DFT results

When F on Se's site in La3CuSnSe7 (space group P63) (site 6c at 0.1 0.25 0.47) is calculated with r²SCAN+rVV10 with HSE06 band edges, the luminescence band width at room temperature for capture of a hole by the defect with charge -1 is 0.48 eV.

We ran hybrid DFT (HSE06) on substitutional Nb on the Hf site in hafnium germanate (HfGeO₄) (space group I4₁/a) and found that its luminescence band width at room temperature for capture of a hole by the defect with charge 0 is 0.63 eV.

When O vacancy in Ba3SrO4 (space group Cmmm) (site 4i at 0 0.26 0) is calculated with r²SCAN with HSE06 band edges (remark: further charges may be stable), the luminescence band width at room temperature for capture of a hole by the defect with charge +1 is 0.46 eV.

When C on P's site in BaP3 (space group C2/m) (site 4i at 0.41 0 0.02) is calculated with r²SCAN+rVV10 with HSE06 band edges, the luminescence band width at room temperature for capture of a hole by the defect with charge -1 is 0.32 eV.

We ran r²SCAN with HSE06 band edges on Cl on O's site in Ba3(PO4)2 (space group R-3m) (site 6c at 0 0 0.33) (remark: further charges may be stable) and found that its luminescence band width at room temperature for capture of a hole by the defect with charge -1 is 0.92 eV.

We ran r²SCAN with HSE06 band edges on Cs vacancy in CsLiCN2 (space group P2/c) (remark: further charges may be stable) and found that its emission linewidth at room temperature for electron capture by the 0 charge state is 0.57 eV.

When a vacancy on the Al sublattice in GaAl₃O₆ (space group P1̄) (Wyckoff position 2i (0.32, 0.08, 0.68)) is calculated with r²SCAN with HSE06 band edges, the emission linewidth at room temperature for electron capture by the -2 charge state is 0.75 eV.

When interstitial H in SrSeO4 (space group P21/c) is calculated with r²SCAN with HSE06 band edges, the luminescence band width at room temperature for capture of a hole by the defect with charge 0 is 0.85 eV.